Task: estimate the DD-PBE0 on HSE06 geometries result for the Sr(Zr)–Ta(Zr) pair in baddeleyite (ZrO2) (charge 0, spin 1/2, about C1 symmetry, nucleus: Zr with 7 O at 1.98 to 2.47 Å, 2.1 Å from the atom with the most spin) (remark: this charge is never the stable one).
Answer: quadrupole coupling eQVzz/h of ⁹¹Zr -52.2 MHz and net spin on the atom (in its Voronoi cell) -0.014 electrons